Crystal & Symmetry & Case & Theory & Remark & Result \\
\hline
vacancy of P beside a vacancy of P in the same plane in free-standing monolayer phosphorene & - & - & r2SCAN+rVV10 & such values missed their lab check & transition level above valence band (0/-1) 1.40 eV; transition level below conduction band (0/-1) -0.37 eV; transition level relative to the vacuum level (0/-1) -3.80 eV \\
a free-standing (001) film of 5 cation layers cut from anatase (I41/amd) TiO2 & - & bare & PBEsol on r2SCAN+rVV10 geometries & not checked against measurements; these methods wrongly put other TiO2 phases below rutile & energy relative to the bulk rutile (P42/mnm) phase 327.4 meV per cation; energy of the crystal that it was cut from relative to the bulk rutile (P42/mnm) phase -63.4 meV per cation \\
in-plane Se divacancy in free-standing monolayer InSe & - & - & r2SCAN+rVV10 & such values missed their lab check & transition level above valence band (0/-1) 1.51 eV; transition level below conduction band (0/-1) 0.56 eV; transition level relative to the vacuum level (0/-1) -4.76 eV; transition level above valence band (-1/-2) 2.37 eV; transition level below conduction band (-1/-2) -0.30 eV; transition level relative to the vacuum level (-1/-2) -3.90 eV \\
Ti(0001) with its terrace covered by 5.1 Cl per nm² & - & etch step *TiCl + *Cl → TiCl2(g) (the Ti is an adatom, and takes Cl from the terrace), surface unit cell of 1.19 nm² & transition-state theory on RPBE//r2SCAN+rVV10 & not checked against measurements; its electronic state is in doubt; r2SCAN+rVV10's magnetism here may be an artefact; the products lie above the transition state; the saddle may be that of another motion & log10 of the rate constant of crossing the barrier in s⁻¹ (25 °C) 9.4; log10 of the rate constant of crossing the barrier in s⁻¹ (250 °C) 10.6; log10 of the rate constant of crossing the barrier in s⁻¹ (600 °C) 11.3 \\
amorphous In-Ga-Zn oxide (In:Ga:Zn = 1:1:4) & - & Zn atom (bonded to 4 O; 3.64 Å from the defect) at interstitial H (charge -1; as a hydroxyl; nearest metals Ga at 2.5 Å, Zn at 2.7 Å, In at 2.8 Å, Ga at 3.4 Å and Zn at 3.6 Å) & HSE06 on r2SCAN geometries & such values missed their lab check; a learned potential made the glass; metals trap two of the electrons, and in HSE06 such forms are almost never as stable as charge +1; includes a lasting rearrangement of the glass & quadrupole coupling C_Q of ⁶⁷Zn -18.7 MHz \\
a-HfO₂ (6.7 OH/nm²) & - & reaction O-[C3H7Cl2Si]* + Hf(NMe2)4 → O-Hf(NMe2)3* + [C3H7Cl2Si]NMe2* (Hf(NMe2)4 = tetrakis(dimethylamido)hafnium) at a full inhibitor layer of trichloro(propyl)silane (bound by Si(nPr)Cl3 + H* → SiC3H7Cl2* + HCl; 2.5 per nm²), less one molecule per cell,, 1.19 nm² periodic slab, gas held at 10 Pa & transition-state theory on HSE06-D3(BJ)//r2SCAN+rVV10 & not checked against measurements; a higher saddle may lie on the way; an unconfirmed saddle; one patch of a glass that a learned potential made; with estimated vibrations & log10 of the rate constant of the reaction from the adsorbed state in s⁻¹ (250 °C) 2.9 \\
intermediate in the aqueous cleavage of the Ge-Ge bond of Ge(GeH3)(OH)2-GeH3 (a cluster model of germanium) by HF2⁻ & - & 3 further explicit waters, etchant at 1 mol/L, associative path; at this point: adduct & ωB97M-V/SMD//B3LYP-D4 & - & Ge-Ge Wiberg bond order (bond to the leaving group) 0.93; intrinsic atomic orbital charge on the central Ge 0.94 e; intrinsic atomic orbital charge on the leaving Ge 0.25 e; Ge-F Wiberg bond order (new bond) 0.35 \\
gas-phase reaction Ir(MeCp)(C2H4)2 + NH3 → Ir(NH2)(C2H4)2 + MeCpH & - & - & transition-state theory on ωB97M-V//PBE0-D3(BJ) & not checked against measurements; the saddle lies below the separated products; the barrier from the reactants' complex may be much higher & log10 of the rate per molecule in s⁻¹ under 100 Pa of the co-reactant (200 °C) -17.2; log10 of the rate per molecule in s⁻¹ under 100 Pa of the co-reactant (300 °C) -13.9; log10 of the rate per molecule in s⁻¹ under 100 Pa of the co-reactant (400 °C) -11.6 \\
H₂SO₄-mediated Si–O bond hydrolysis in Si(OH)₂F–OSi(OH)₃ (SiO₂ cluster model) in water & - & with 3 extra water molecules treated explicitly, 1 mol L⁻¹ preassembled etchant, via an associative pathway & ωB97M-V/C-PCM//B3LYP-D4 & this method missed its lab check & Gibbs energy of the reactant complex relative to the separated reactants (25 °C) -0.4 kJ/mol; Gibbs energy of the first transition state relative to the separated reactants (Si-O forms, 25 °C) 47.8 kJ/mol; Gibbs energy of the first intermediate relative to the separated reactants (adduct, 25 °C) 39.5 kJ/mol; Gibbs energy of the second transition state relative to the separated reactants (H transfer, 25 °C) 65.5 kJ/mol; Gibbs energy of the second intermediate relative to the separated reactants (adduct, 25 °C) 51.7 kJ/mol; Gibbs energy of the third transition state relative to the separated reactants (H transfer, 25 °C) 65.2 kJ/mol \\
bixbyite In2O3 & Ia-3 & Hf on In's site next to interstitial O, charge -1, on the In site with 6 O at 2.13 to 2.23 Å, atom: Hf with 7 O at 2.02 to 2.34 Å, part of the defect & r2SCAN ΔSCF & such values missed their lab check, which had only other elements; the frozen core may make Hf's shifts 10 to 20% too large & core-level Hf 4f binding-energy shift (relative to Hf on In's site at charge +1) -1.09 eV; initial-state part of the Hf 4f shift (relative to Hf on In's site at charge +1) -1.08 eV; final-state (screening) part of the Hf 4f shift (relative to Hf on In's site at charge +1) -0.01 eV \\
oxygen-deficient Al-doped rutile TiO₂ (2 Ti-site Al and 1 O vacancy in 16 f.u.) & - & lowest arrangement found, (101) film strained 50% of the way to the lattice of IrO2, space group Cm, the ideal rutile cell's axes, single domain at 0 K and fixed strain & r2SCAN+rVV10 with PBEsol's Born charges and ε∞ & this method missed its lab check; the rutile cell can't hold a distortion that may lower it; a very soft mode makes the permittivity uncertain normal to the film; functionals give different space groups; for one orientation of the dopants; the cell is polar, so this may be a frozen ferroelectric's response; undoped rutile TiO2 comes out much too soft & mean static permittivity 296; static permittivity normal to the film 530; static permittivity along a 93.2; static permittivity along b 85.6; static permittivity along c 710 \\
OH-terminated α-Al₂O₃(0001) with 15.3 bridging OH nm⁻² & - & band of the C-H stretch of CH3 bonded to O (one mode per cell) at the reacting site after the step O-H* + Hf(MeCp)2Me(OMe) → O-Hf(MeCp)2(OMe)* + CH4, 1.4 nm² supercell & DFT-PBEsol & not checked against measurements; the product may have lower forms; rough, from few k-points & infrared intensity (per cell, summed over both in-plane directions) 35 km/mol \\
gas-phase reaction SiH3(NiPr2) + HF → SiH3F + HNiPr2 & - & - & transition-state theory on r2SCAN-D4//PBE0-D3(BJ) & not checked against measurements; the barrier from the reactants' complex may be much higher & log10 of the rate per molecule in s⁻¹ under 100 Pa of the co-reactant (200 °C) 1.9; log10 of the rate per molecule in s⁻¹ under 100 Pa of the co-reactant (300 °C) 1.9; log10 of the rate per molecule in s⁻¹ under 100 Pa of the co-reactant (400 °C) 1.9 \\
the gas-phase dissociative ionization e⁻ + Zr(iPr)(OMe)3 → Zr(iPr)(OMe)2⁺ (rearranged) + OCH3 + 2 e⁻ & - & - & B2GP-PLYP-D3(BJ)//ωB97X-D3(BJ) & not checked against measurements & thermochemical threshold energy at 0 K 10.54 eV \\
hydrogen-covered 4H-SiC(0001̄) & - & reaction SiCl2(g) + H* → SiHCl2* (insertion in a surface bond) at a surface C atom, surface cell area 0.98 nm² & transition-state theory on HSE06-D3(BJ)//r2SCAN+rVV10 with a ωB97M-V cluster correction & not checked against measurements & log10 of the rate of crossing the barrier in s⁻¹ (from the gas at 1 Torr, per free site, 1100 °C) -4.0; log10 of the rate of crossing the barrier in s⁻¹ (from the gas at 1 Torr, per free site, 1350 °C) -2.9; log10 of the rate of crossing the barrier in s⁻¹ (from the gas at 1 Torr, per free site, 1600 °C) -2.1; log10 of the rate constant of crossing the barrier in s⁻¹ (from the adsorbed state, 1100 °C) 4.7; log10 of the rate constant of crossing the barrier in s⁻¹ (from the adsorbed state, 1350 °C) 5.9 \\
a 3-atom Fe cluster on monolayer WSe2 & - & unreacted with the surface & DFT-PBEsol & the same calculation in r2SCAN+rVV10 missed its lab check; the flat form isn't level & energy of the heaped or upright form less the flat-lying form -0.12 eV \\
solid HfO₂ & P21/c & etch reaction HfO2(s) + 4 Hhfac(g) → Hf(hfac)4(g) + 2 H2O(g) & ωB97M-V//r2SCAN+rVV10 & only r2SCAN+rVV10 has a lab check's verdict & overall reaction energy per atom removed -0.74 eV \\
gaseous TaMe4⁺ & - & singlet, cation of: tetramethyltantalum & ωB97X-D3(BJ) & - & Ta-C distance (center to ligand) 2.084 Å; smallest C-Ta-C angle 109 degrees; largest C-Ta-C angle 110 degrees \\
gaseous SnCl3(NHMe)⁺ & - & doublet, cation of: trichloro(methylamido)tin & ωB97X-D3(BJ) & the ion is at best metastable & Hirshfeld charge on the Sn atom 0.69 e; Hirshfeld charge on each Cl atom -0.05 e; Hirshfeld charge on the methylamido ligand 0.47 e; Hirshfeld spin population on the Sn atom 0.03; Hirshfeld spin population on each Cl atom 0.00; Hirshfeld spin population on the methylamido ligand 0.96 \\
single Cu adatom at an A-type step on Cu(111) with Sn in every other edge site & - & - & RPBE & the same calculation in r2SCAN+rVV10 missed its lab check on metal adatoms; the adatom is metastable, as it's lower once it enters or rearranges the surface; the added element's arrangement is assumed & adsorption energy at the step's foot, from the free atom (negative if bound) -2.765 eV \\
wurtzite GaN with Ge on 12.5% of the cation sites and compensating vacancies on 4.17% of the cation sites & - & stress-free, one quasi-random Ga40Ge6N48 cell, lowest unconstrained path found for polarization reversal in 48 formula units & DFT-PBEsol & not checked against measurements & switching barrier 100.3 meV per formula unit \\
gas-phase protolysis MoOF4 + HN(CH3)2 → MoO(N(CH3)2)F3 + HF & - & - & CCSD(T)//ωB97X-D3(BJ) & the same calculation in ωB97M-V missed its lab check on activation energies; its basis overbinds saddles with such heavy atoms, so the barrier is probably too low & activation enthalpy at 298 K (from separated reactants, singlet path) 9.3 kJ/mol \\
InGaZnO₄ (amorphous, low density, 4.75 g/cm³) & - & O atom (bonded to 2 In, 1 Ga and 1 Zn; 3.06 Å from the defect) at interstitial H (charge -1; as a hydroxyl; nearest metals Ga at 2.4 Å, In at 2.5 Å, In at 2.6 Å, In at 2.8 Å and Ga at 3.0 Å) & HSE06 on r2SCAN geometries & such values missed their lab check; a learned potential made the glass; it may ionize in a larger cell; metals trap two of the electrons, and in HSE06 such forms are almost never as stable as charge +1 & quadrupole coupling C_Q of ¹⁷O 2.06 MHz \\
non-crystalline In–Ga–Zn oxide with [In]:[Ga]:[Zn] = 2:1:3 & - & In atom (neighbours O at 2.17, 2.18, 2.20, 2.20, 2.20 and 2.26 Å; nearest metal Zn at 3.16 Å; 5.67 Å from the defect) at an O vacancy holding one H (charge 0; as H on metal; the missing O was bonded to 2 In and 1 Zn; nearest metals Zn at 1.8 Å, In at 2.1 Å, In at 2.3 Å, In at 3.4 Å and Zn at 3.4 Å) & LAK on r2SCAN geometries & not checked against measurements; a learned potential made the glass; it may ionize in a larger cell; the isotropic part lacks core polarization; this form is never the stable one in HSE06 & isotropic ¹¹⁵In hyperfine coupling 77.0 MHz; principal ¹¹⁵In hyperfine value (smallest in size) 74.0 MHz; principal ¹¹⁵In hyperfine value (middle in size) 74.0 MHz; principal ¹¹⁵In hyperfine value (largest in size) 83.0 MHz \\